Calculated properties

Compound	System	Method	Remark	Result
monoclinic HfO2	sulfur-tin pair (S(O)–Sn(Hf)), charge -2, on the O site with 3 Hf at 2.04 to 2.14 Å, atom: Sn with 6 O at 2.15 to 2.69 Å and 1 S at 2.65 Å, part of the defect	r2SCAN meta-GGA	-	ground-state partial charge on tin from Bader analysis 1.49 e
gaseous ZrF3(NMe2)	name: (dimethylamido)trifluorozirconium	G0W0@ωB97X-D3(BJ)//ωB97X-D3(BJ)	not checked against measurements	vertical ionization energy from occupied level 13 (counted from the HOMO, degenerate levels as one) 23.6 eV; vertical ionization energy from occupied level 14 (counted from the HOMO, degenerate levels as one) 27.9 eV; vertical ionization energy from occupied level 15 (counted from the HOMO, degenerate levels as one) 34.4 eV; vertical ionization energy from occupied level 16 (counted from the HOMO, degenerate levels as one) 35.4 eV; vertical ionization energy from occupied level 17 (counted from the HOMO, degenerate levels as one) 38.6 eV; vertical ionization energy from occupied level 18 (counted from the HOMO, degenerate levels as one) 39.5 eV